First-principles data

Q: What does r²SCAN give for MgNi2Cu3 (P6/mmm)?
A: The ħω_p is 4.88 eV, the root mean square (RMS) electron velocity on the Fermi surface is 5.25 ×10⁵ m/s, the interconnect figure of merit ρλ is 11.5 ×10⁻¹⁶ Ω m², the smallest intraband plasma frequency is 4.46 eV, the highest plasma frequency ω_p in any direction is 5.08 eV and the ρ_0λ along the best axis is 10.7 ×10⁻¹⁶ Ω m².

Task: estimate the r²SCAN result for monoclinic Zn5IrMg6 (P2/m).
Answer: ħω_p 5.36 eV, root mean square (RMS) electron velocity on the Fermi surface 8.25 ×10⁵ m/s, interconnect figure of merit ρλ 14.9 ×10⁻¹⁶ Ω m², smallest intraband plasma frequency 4.13 eV, highest plasma frequency ω_p in any direction 5.88 eV and ρ_0λ along the best axis 12.3 ×10⁻¹⁶ Ω m²

Task: estimate the r²SCAN result for orthorhombic GaSr4P (Cmmm).
Answer: ħω_p 2.16 eV, root mean square (RMS) electron velocity on the Fermi surface 4.64 ×10⁵ m/s, interconnect figure of merit ρλ 50.5 ×10⁻¹⁶ Ω m², smallest intraband plasma frequency 2.06 eV, highest plasma frequency ω_p in any direction 2.30 eV and ρ_0λ along the best axis 47.7 ×10⁻¹⁶ Ω m²

Task: estimate the r²SCAN result for hexagonal PdCo3 (P6_3/mmc).
Answer: ħω_p 5.88 eV, root mean square (RMS) electron velocity on the Fermi surface 6.29 ×10⁵ m/s, interconnect figure of merit ρλ 11.7 ×10⁻¹⁶ Ω m², smallest intraband plasma frequency 5.74 eV, highest plasma frequency ω_p in any direction 6.15 eV and ρ_0λ along the best axis 9.89 ×10⁻¹⁶ Ω m²

Task: estimate the r²SCAN+rVV10 result for MgInSn2Se5 (Cmc21).
Answer: ħω_p 1.41 eV, root mean square (RMS) electron velocity on the Fermi surface 3.48 ×10⁵ m/s, interconnect figure of merit ρλ 88.4 ×10⁻¹⁶ Ω m², smallest intraband plasma frequency 0.49 eV, highest plasma frequency ω_p in any direction 2.23 eV and ρ_0λ along the best axis 36.5 ×10⁻¹⁶ Ω m²

Q: What does r²SCAN give for monoclinic Sn2MnSc2 (C2/m)?
A: The ħω_p is 1.42 eV, the root mean square (RMS) electron velocity on the Fermi surface is 1.94 ×10⁵ m/s, the interconnect figure of merit ρλ is 56.8 ×10⁻¹⁶ Ω m², the smallest intraband plasma frequency is 1.16 eV, the highest plasma frequency ω_p in any direction is 1.70 eV and the ρ_0λ along the best axis is 39.8 ×10⁻¹⁶ Ω m².

Q: What does r²SCAN give for rhombohedral Ni3Ge2S2 (R-3m)?
A: The ħω_p is 3.11 eV, the root mean square (RMS) electron velocity on the Fermi surface is 2.98 ×10⁵ m/s, the interconnect figure of merit ρλ is 17.4 ×10⁻¹⁶ Ω m², the smallest intraband plasma frequency is 2.88 eV, the highest plasma frequency ω_p in any direction is 3.22 eV and the ρ_0λ along the best axis is 16.1 ×10⁻¹⁶ Ω m².

Task: estimate the r²SCAN result for tetragonal Al4OsAcSi2 (P4/mmm).
Answer: ħω_p 3.51 eV, root mean square (RMS) electron velocity on the Fermi surface 5.18 ×10⁵ m/s, interconnect figure of merit ρλ 22.2 ×10⁻¹⁶ Ω m², smallest intraband plasma frequency 2.80 eV, highest plasma frequency ω_p in any direction 3.82 eV and ρ_0λ along the best axis 19.0 ×10⁻¹⁶ Ω m²

Task: estimate the r²SCAN result for orthorhombic CuPd2Ta (Pmmn).
Answer: ħω_p 3.96 eV, root mean square (RMS) electron velocity on the Fermi surface 4.26 ×10⁵ m/s, interconnect figure of merit ρλ 14.5 ×10⁻¹⁶ Ω m², smallest intraband plasma frequency 3.28 eV, highest plasma frequency ω_p in any direction 4.77 eV and ρ_0λ along the best axis 10.5 ×10⁻¹⁶ Ω m²

Q: What does r²SCAN give for monoclinic V2CoS4 (C2/m)?
A: The ħω_p is 0.64 eV, the root mean square (RMS) electron velocity on the Fermi surface is 2.22 ×10⁵ m/s, the interconnect figure of merit ρλ is 277 ×10⁻¹⁶ Ω m², the smallest intraband plasma frequency is 0.37 eV, the highest plasma frequency ω_p in any direction is 0.97 eV and the ρ_0λ along the best axis is 132 ×10⁻¹⁶ Ω m².

Task: estimate the r²SCAN result for cubic BiCa6O8 (Fm-3m).
Answer: ħω_p 1.42 eV, root mean square (RMS) electron velocity on the Fermi surface 2.33 ×10⁵ m/s, interconnect figure of merit ρλ 60.5 ×10⁻¹⁶ Ω m² and current spin polarization -19 %

Q: What does r²SCAN give for cubic Pd12Y4P (Im-3m)?
A: The ħω_p is 2.97 eV, the root mean square (RMS) electron velocity on the Fermi surface is 5.49 ×10⁵ m/s and the interconnect figure of merit ρλ is 32.4 ×10⁻¹⁶ Ω m².

Task: estimate the r²SCAN result for monoclinic Y4PS2 (C2/m).
Answer: ħω_p 2.35 eV, root mean square (RMS) electron velocity on the Fermi surface 3.39 ×10⁵ m/s, interconnect figure of merit ρλ 31.9 ×10⁻¹⁶ Ω m², smallest intraband plasma frequency 2.10 eV, highest plasma frequency ω_p in any direction 2.64 eV and ρ_0λ along the best axis 24.8 ×10⁻¹⁶ Ω m²

Task: estimate the r²SCAN result for tetragonal NbTa3 (P4/mmm).
Answer: ħω_p 8.38 eV, root mean square (RMS) electron velocity on the Fermi surface 6.10 ×10⁵ m/s, interconnect figure of merit ρλ 4.56 ×10⁻¹⁶ Ω m², smallest intraband plasma frequency 8.26 eV, highest plasma frequency ω_p in any direction 8.61 eV and ρ_0λ along the best axis 4.23 ×10⁻¹⁶ Ω m²

Q: What does r²SCAN give for monoclinic Al7Ag5 (Pm)?
A: The ħω_p is 6.72 eV, the root mean square (RMS) electron velocity on the Fermi surface is 9.48 ×10⁵ m/s, the interconnect figure of merit ρλ is 10.9 ×10⁻¹⁶ Ω m², the smallest intraband plasma frequency is 5.71 eV, the highest plasma frequency ω_p in any direction is 7.78 eV and the ρ_0λ along the best axis is 8.46 ×10⁻¹⁶ Ω m².

Task: estimate the r²SCAN result for cubic AlAgYCa (F-43m).
Answer: ħω_p 4.62 eV, root mean square (RMS) electron velocity on the Fermi surface 5.94 ×10⁵ m/s and interconnect figure of merit ρλ 14.4 ×10⁻¹⁶ Ω m²

Task: estimate the r²SCAN result for orthorhombic Sc3Y (Pmmn).
Answer: ħω_p 2.64 eV, root mean square (RMS) electron velocity on the Fermi surface 2.91 ×10⁵ m/s, interconnect figure of merit ρλ 21.6 ×10⁻¹⁶ Ω m², smallest intraband plasma frequency 2.14 eV, highest plasma frequency ω_p in any direction 3.31 eV and ρ_0λ along the best axis 13.8 ×10⁻¹⁶ Ω m²

Task: estimate the r²SCAN result for BaNiIrGa (R3m).
Answer: ħω_p 2.27 eV, root mean square (RMS) electron velocity on the Fermi surface 2.69 ×10⁵ m/s, interconnect figure of merit ρλ 29.8 ×10⁻¹⁶ Ω m², smallest intraband plasma frequency 1.05 eV, highest plasma frequency ω_p in any direction 2.68 eV and ρ_0λ along the best axis 21.9 ×10⁻¹⁶ Ω m²

Q: What does r²SCAN give for Ba2PdZnAl6 (R-3m)?
A: The ħω_p is 3.65 eV, the root mean square (RMS) electron velocity on the Fermi surface is 6.61 ×10⁵ m/s, the interconnect figure of merit ρλ is 25.1 ×10⁻¹⁶ Ω m², the smallest intraband plasma frequency is 3.25 eV, the highest plasma frequency ω_p in any direction is 3.84 eV and the ρ_0λ along the best axis is 22.6 ×10⁻¹⁶ Ω m².

Task: estimate the r²SCAN result for cubic GaIrCoFe (F-43m).
Answer: ħω_p 5.28 eV, root mean square (RMS) electron velocity on the Fermi surface 9.09 ×10⁵ m/s, interconnect figure of merit ρλ 16.8 ×10⁻¹⁶ Ω m² and current spin polarization 100 %

Q: What does r²SCAN give for orthorhombic GaNiCa (Pnma)?
A: The ħω_p is 3.48 eV, the root mean square (RMS) electron velocity on the Fermi surface is 4.07 ×10⁵ m/s, the interconnect figure of merit ρλ is 17.4 ×10⁻¹⁶ Ω m², the smallest intraband plasma frequency is 3.09 eV, the highest plasma frequency ω_p in any direction is 3.87 eV and the ρ_0λ along the best axis is 14.1 ×10⁻¹⁶ Ω m².

Q: What does r²SCAN give for orthorhombic Al10Ru2Y (Cmcm)?
A: The ħω_p is 2.16 eV, the root mean square (RMS) electron velocity on the Fermi surface is 3.43 ×10⁵ m/s, the interconnect figure of merit ρλ is 39.8 ×10⁻¹⁶ Ω m², the smallest intraband plasma frequency is 2.00 eV, the highest plasma frequency ω_p in any direction is 2.25 eV and the ρ_0λ along the best axis is 36.9 ×10⁻¹⁶ Ω m².

Q: What does r²SCAN give for FeNi3P2 (Ibam)?
A: The ħω_p is 2.31 eV, the root mean square (RMS) electron velocity on the Fermi surface is 3.12 ×10⁵ m/s, the interconnect figure of merit ρλ is 32.1 ×10⁻¹⁶ Ω m², the smallest intraband plasma frequency is 1.92 eV, the highest plasma frequency ω_p in any direction is 2.67 eV and the ρ_0λ along the best axis is 24.8 ×10⁻¹⁶ Ω m².

Q: What does r²SCAN give for hexagonal PdLaAs (P6_3/mmc)?
A: The ħω_p is 1.07 eV, the root mean square (RMS) electron velocity on the Fermi surface is 2.97 ×10⁵ m/s, the interconnect figure of merit ρλ is 153 ×10⁻¹⁶ Ω m², the smallest intraband plasma frequency is 0.55 eV, the highest plasma frequency ω_p in any direction is 1.25 eV and the ρ_0λ along the best axis is 116 ×10⁻¹⁶ Ω m².